Formula, Symmetry, System, Method, Remark, "Classical electron trapping barrier from configuration-coordinate potential energy curves, defect charge +1 before capture [eV]", "Activation barrier for capture of an electron at charge +1, Marcus model [eV]", "Classical activation energy for hole capture at charge 0, from the CC diagram [eV]", "Marcus-theory energy barrier to hole capture, initial charge 0 [eV]"
3C-SiC, F-43m, "vacancy of C, net spin 1 μB at charge +1 and 0 μB at charge 0", HSE06, "such barriers missed their lab check, and real ones can be far lower", 0.02, 0.03, 0.59, 0.50